Calculated properties

| crystal | space group | case | method | remark | result |
|---|---|---|---|---|---|
| BaPt2In | R-3m | - | DFT-PBEsol | - | ΔEf -0.63 eV atom⁻¹ |
| Fe4Co3Pd | I4/mmm | (100) surface, 7.7 Å film | HISS | doubtful: it includes the strain energy of another functional's geometry | surface energy 1.95 J/m^2 |